Calculated properties

- InGaZnO4 (space group P2/m), Se on O's site, with its cations ordered, in its lowest form at each charge: DD-r²SCAN (remark: not checked against measurements) relaxation volume in charge state 0 18.2 Å^3, rate of change of formation energy with (001) in-plane biaxial tensile strain at charge 0 -17 meV/%, strain derivative of the defect formation energy under uniaxial tension along [100], charge state 0 -9 meV/%
- amorphous InZnO_x (In/Zn = 5/1), O atom (bonded to 3 In; 2.25 Å from the defect) at interstitial H (charge -1; as a hydroxyl; nearest metals In at 2.4 Å, In at 2.7 Å, In at 2.7 Å, In at 2.7 Å and In at 2.8 Å): HSE06 on r²SCAN geometries (remark: such values missed their lab check; a learned potential made the glass; it may ionize in a larger cell; metals trap two of the electrons, and in HSE06 such forms are almost never as stable as charge +1) ¹⁷O NMR quadrupolar coupling parameter C_Q 5.71 MHz
- scandium-doped Hf0.5Zr0.5O2 in the polar Pca2_1 phase, Sc on 6.25% of cation sites with compensating V_O on 1.56% of O sites, (001) film at +3% biaxial strain, one quasi-random Hf15Zr15Sc2O63 cell, uniform polarization reversal with the polar and spacer layers swapping roles: r²SCAN+rVV10 (remark: this method missed its lab check; the path passes a structure below both polar states; probably an upper bound; real films switch at far lower fields) intrinsic coercive field for forward switching, from the steepest slope of the energy path 29.8 MV/cm, intrinsic coercive field from max. dE/dP along the path, backward switching 26.0 MV/cm
- RuOF(ads) → RuF(ads) + O(ads) on Ru(0001) at an O precoverage of 3.9 nm⁻², 1.02 nm² cell: r²SCAN+rVV10//rev-vdW-DF2 (remark: the same calculation in rev-vdW-DF2 missed its lab check on clean surfaces' barriers) transition-state energy relative to the adsorbed reactant 0.36 eV, reverse barrier height, E_b,rev, from products at infinite separation on the surface 0.62 eV, difference in gas-referenced transition-state energy between the covered and clean surfaces (covered − clean) 0.86 eV
- an isolated pair of neutral He and Br atoms, lowest electronic state found, head-on collision, by centre-of-mass energy: scalar-relativistic MP2 (remark: not checked against measurements) distance of closest approach r_0 at E = 1 eV 1.831 angstrom, distance of closest approach r_0 at E = 3 eV 1.509 angstrom, distance of closest approach r_0 at E = 10 eV 1.153 angstrom, distance of closest approach r_0 at E = 30 eV 0.856 angstrom, distance of closest approach r_0 at E = 100 eV 0.607 angstrom, distance of closest approach r_0 at E = 300 eV 0.4054 angstrom
- AsO3(OH)²⁻ (aq), tetrahedral, singlet: ωB97M-V/SMD//B3LYP-D4 with 12 explicit outer waters mean total intrinsic atomic orbital (IAO) charge of the outer-shell waters -0.63 e
- rutile-based superlattice of TiO2 and GeO2 layered parallel to the (100) plane, 3 and 3 cation planes in turn, stress-free, space group P2/m, the ideal rutile cell's axes, single domain at 0 K and fixed strain: r²SCAN+rVV10 with PBEsol's Born charges and ε∞ (remark: this method missed its lab check; undoped rutile TiO2 comes out much too soft) average total (electronic + ionic) dielectric constant 60.0, static ε_r normal to the layers 26.4, static dielectric tensor component ε_aa 26.4, static relative permittivity along the b axis 40.9, c-axis static dielectric constant 113
- isolated system of one neutral sulfur atom and one neutral mercury atom, lowest electronic state found, classical scattering by the repulsive part of the potential, by centre-of-mass energy: scalar-relativistic CCSD(T) (remark: not checked against measurements; less sure, as one determinant describes the pair poorly) transport cross section at 1000 eV 1.45 Å²
- amorphous HfO2 with 6.7 OH per nm², reaction O-H* + O-Hf(C5H5)(NMe2)2* → (O)2Hf(C5H5)(NMe2)* + HNMe2 (later ligand exchange; following O-H* + HfCp(NMe2)3 → O-Hf(C5H5)(NMe2)2* + HNMe2; the grafted Hf is bonded to one O and one OH of the surface), 1.19 nm² cell: rev-vdW-DF2//r²SCAN+rVV10 (remark: not checked against measurements; includes a rearrangement after desorption; one patch of a glass that a learned potential made) product desorption energy -0.29 eV
- dried amorphous SiO2, with strained, exposed Si and 1.4 free OH per nm², surface Si atom (bonded to 3 O, and to C of the adsorbate; 1.4 Å below the adsorbate-free surface's top heavy atom) beside reacted InMe3 (split into C2H6In (on O) and CH3 (on Si)), coverage 0.69 per nm²: PBEsol ΔSCF on r²SCAN+rVV10 geometries (remark: its lab check passed, but had no case like this; one small patch, and a learned potential made the glass; the surface is metastable, as it has a lower form; other products may be lower) Si 2p3/2 BE (vs. E_vac of the adsorbate-free surface, one-point calibration to experiment) 108.25 eV, Si 2p3/2 CLS relative to the substrate component -0.32 eV
- zirconium carbide (ZrC) (space group Fm-3m), copper diffusing by the vacancy mechanism, on C's site, paired with a vacancy of C, rich limits set by the pure elements or spontaneous vacancies, ignoring other compounds: RPBE on r²SCAN geometries (remark: the same calculation in r2SCAN missed its lab check; diffusion in real samples may be far faster) activation energy for diffusion including vacancy formation in the zirconium-rich limit 2.69 eV, activation energy for diffusion including vacancy formation in the carbon-rich limit 3.57 eV
- solid Hf(C5Me5)(iPr-famd)Cl2, molecular crystal, space group P212121, 4 formula units per primitive cell, hypothetical packing copied from the Zr analogue, an ordered model of a disordered crystal: rev-vdW-DF2 average hafnium–chlorine bond length 2.426 angstrom, average hafnium–nitrogen bond length 2.201 angstrom, average hafnium–carbon bond length 2.487 angstrom, shortest intermolecular C···H distance 2.66 angstrom, shortest intermolecular Cl···H distance 2.74 angstrom, shortest intermolecular H···H distance 2.15 angstrom